Calculated properties

Task: estimate the DFT-PBEsol result for Al6N5P (space group Cm).
Answer: energy of formation -1.20 eV/atom

Q: What does PBEsol0 give for ordered Sn0.5Si0.5C (space group P3m1) (-2.25% biaxial strain in (0001), no Poisson relaxation)?
A: The calculated band gap is 3.05 eV.